DFT results

crystal, system, theory, remark, 0 K thermochemical threshold energy [eV]
the gas-phase dissociative ionization e⁻ + SnCl2(OiPr) → SnCl2⁺ + OiPr + 2 e⁻, -, B2GP-PLYP-D3(BJ)//ωB97X-D3(BJ), not checked against measurements, 11.39
gas-phase dissociative ionization e⁻ + Zn(OSiMe3) → Zn⁺ + OSiMe3 + 2 e⁻, -, r2SCAN-D4//ωB97X-D3(BJ), not checked against measurements, 11.48
gas-phase dissociative ionization e⁻ + BBr3(NCMe) → BBr2(NCMe)⁺ + Br + 2 e⁻, NCMe: acetonitrile, ωB97M-V//ωB97X-D3(BJ), not checked against measurements, 9.21
gas-phase dissociative ionization e⁻ + SiMe2Br → SiMe2⁺ + Br + 2 e⁻, -, ωB97M-V//ωB97X-D3(BJ), not checked against measurements, 10.67